When Cs3AlCl6 [Fm-3m] is calculated with LDA, the R(58.4 nm) from TDDFT is 6.4 %, the R(30.4 nm) from TDDFT is 0.30 %, the TDDFT absorption depth at 58.4 nm is 12.7 nm, the TDDFT absorption depth at 30.4 nm is 167.1 nm and the ratio of the absorption depth at 30.4 nm to that at 58.4 nm is 13.2.